{"formula": "[CrF2(H2O)4]+ (solvent: water)", "case": "octahedral quartet, three unpaired electrons", "xc": "ωB97M-V/SMD//B3LYP-D4 with no outer waters", "Cr–F Wiberg bond index": 0.49, "Cr–O(water) Wiberg bond order": 0.32}
{"formula": "aqueous-phase [CrF(H2O)5]2+", "case": "octahedral quartet, three unpaired electrons", "xc": "ωB97M-V/SMD//B3LYP-D4 with no outer waters", "Cr–F Wiberg bond index": 0.59, "smallest Wiberg bond order among the Cr–OH2 bonds": 0.29, "highest WBI among the Cr–H2O bonds": 0.35}
{"formula": "aqueous [CrO2F(OH)] complex", "case": "tetrahedral geometry, singlet state", "xc": "ωB97M-V/SMD//B3LYP-D4 with no outer waters", "Cr–F Wiberg bond index": 0.64, "smallest Cr–O Wiberg index among the oxo groups": 1.83, "greatest Wiberg BO of any Cr–oxo bond": 1.85, "Wiberg index for the chromium–hydroxide bond": 0.94}
{"formula": "[CrF(OH)3(H2O)2]- (solvent: water)", "case": "octahedral quartet, three unpaired electrons", "xc": "ωB97M-V/SMD//B3LYP-D4 with no outer waters", "Cr–F Wiberg bond index": 0.38, "smallest WBI between Cr and coordinated OH⁻": 0.49, "highest Wiberg bond index (WBI) between Cr and a hydroxide ligand": 0.56, "Cr–O(water) Wiberg bond order": 0.21}